First-principles data

Compound, Theory, Result
"substitutional Se on Ge site 3 of plane 5, with 1 Ge and 3 Si nearest neighbors, in sample 4 of an amorphous Ti0.33(Si,Ge)0.67 contact to Si0.5Ge0.5", a tunnelling model on HSE06 + SOC, log10 of the specific contact resistance in Ω cm² -9.40
Σ3 (112) twin boundary in molybdenum, "r2SCAN (our DFT code, on a learned potential's structure, grain ang: 18, mesh ang: 32)", grain boundary energy (GBE) 0.73 J m⁻²
Ru (10-12) grain boundary with interstitial O at site 1 and substitutional C at the loose site, "r2SCAN (our DFT code, on a learned potential's structure)", specific grain boundary resistance 1.144 fΩ m²
"Si jump Si³⁺ → Ge → Si⁴⁺ with germanium in place of the bridging oxygen in Si(001)/SiO2 interface model A (across no. 1, Si-O-Si bond angle of 118°)", "r2SCAN (CP2K, relaxed)", site energy difference (final site minus initial site) -0.590 eV
Σ = 13 (510) boundary in copper, "LDA (CP2K, unrelaxed, basis: double-ζ polarised, grid ry: 600, mesh ang: 28, reach ang: 12, transmission mesh ang: 130)", specific grain boundary resistance 0.11 fΩ m²
"Si migration along the Si⁰–Si²⁺–O path at the Si(111)/SiO2 interface under -2.0% strain (model A, entry 28, Si–Si = 2.46 Å, ∠Si–O–Si = 136°)", "HSE06 (CP2K, on a learned potential's structure)", energy of formation relative to the atom in the silicon crystal 2.60 eV
(11-22) ruthenium grain boundary containing an interstitial oxygen impurity in cavity 3, DFT (r2SCAN), segregation energy per point defect -0.33 eV; grain boundary energy (GBE) 0.56 J m⁻²; grain boundary expansion 0.490 Å
O adlayer formed by exposing a monolayer of Rh on Ir(111) to 4.9 langmuir of O2 at 450 K, kinetic Monte Carlo on BEEF-vdW (VASP), oxygen coverage 0.41 ML
"Ga-on-Si substitution with 2 Ti and 4 Si neighbours in the film of the a-Ti0.50Si0.50-on-Si contact (site 1, sample 6)", HSE06 + SOC, energy of segregation from the bulk -1.17 eV; change in electron Schottky barrier height 0.110 eV
a Σ13(510) grain boundary in W with B in hole 1 and Si for its roomy atom, "LDA (CP2K, on a learned potential's structure)", specific grain boundary resistance 1.191 fΩ m²
"substitutional B on Si site 1 (2 Ge and 2 Si neighbors) in layer 3 of the a-Ti0.62(Si,Ge)0.38/Si0.5Ge0.5 interface (sample 1)", DFT (r2SCAN), ΔV on dopant incorporation -12.0 Å^3; post-dopant-removal residual energy 0.00085 eV; magnitude of the irreversible volume change left after dopant removal 0.30 Å^3
Σ5(210) grain boundary in molybdenum with sulfur replacing the host atom at the small-volume site, DFT (r2SCAN), segregation energy per point defect -2.71 eV; grain boundary energy (GBE) 0.29 J m⁻²; grain boundary expansion 0.935 Å; specific grain boundary resistance 1.265 fΩ m²
"C for Ge in plane 1 (site 3, with 1 Ti, 2 Ge and 1 Si as neighbours) at a contact of amorphous Ti0.33(Si,Ge)0.67 on Si0.5Ge0.5, sample 2", HSE06 + SOC, energy of segregation from the bulk 0.56 eV; change in electron Schottky barrier height 0.02 eV
H2(H3C)Si-OH, CCSD(T) at the basis limit, Si–O bond dissociation energy 5.485 eV; reaction energy with an F atom -1.227 eV; energy change on reaction with one CF radical -2.253 eV
oxygen adsorbed on Ir(111), "HSE06 (our DFT code, free layers: 2, layers: 4, spin orbit: False)", E_ads(O) at 1/4 ML -1.89 eV
the insertion of SiH(NH2) into H3Si-PH2, "CCSD(T) (PySCF, basis: cc-pV(T+d)Z)", reaction energy ΔE -143.69 kJ mol⁻¹